Calculated properties

[DFT-PBEsol] alpha-lithium aluminate (#166), under biaxial strain of +1.5% in the (0001) plane: lattice constant a = 2.845 Å, lattice constant c = 14.13 Å, density = 3.314 g/cm³, mean distance to the nearest neighbour = 1.978 Å, shortest distance from O to its first shell of neighbours = 1.931 Å, longest distance from O to its first shell of neighbours = 2.121 Å [experimental value: unstrained LiAlO2 (α, NaHF2 type, R-3m): a = 2.801, c = 14.214 Å; unstrained LiAlO2 (α, R-3m): density 3.4 g/cm³ (theoretical density)]
[r2SCAN+D3(BJ)] ordered WS1.25Se0.75 (#6), under biaxial strain of +2% in the (001) plane: lattice constant a = 5.678 Å, lattice constant b = 3.281 Å, lattice constant c = 12.62 Å, density = 8.001 g/cm³, mean distance to the nearest neighbour = 2.447 Å, shortest distance from Se to its first shell of neighbours = 2.534 Å
[DFT-PBE] RuCo3Si8 (ruthenium cobalt silicide) (#166): lattice constant a = 3.788 Å, lattice constant c = 38.79 Å, density = 5.193 g/cm³, mean distance to the nearest neighbour = 2.313 Å, shortest distance from Co to its first shell of neighbours = 2.262 Å, longest distance from Co to its first shell of neighbours = 2.336 Å
[DFT-PBE] vanadium pentasulfide (V2S5) (#65), optimized from a Cmmm geometry: lattice constant a = 4.627 Å, lattice constant b = 14.79 Å, lattice constant c = 4.525 Å, density = 2.812 g/cm³, mean distance to the nearest neighbour = 2.275 Å, shortest distance from V to another atom = 2.216 Å [experimental value: V2S5 (phase not stated): density 3 g/cm³ (288 to 298 K)]